First-principles data

formula; space group; system; functional; average nearest-neighbour interatomic distance [Å]; film thickness measured between the outermost atomic centers [Å]; minimum interatomic distance [Å]
Hg2ZnTe3; Imm2; (0 1 0) slab, 13.8 Å thin film; r2SCAN meta-GGA; 2.702; 11.56; 2.619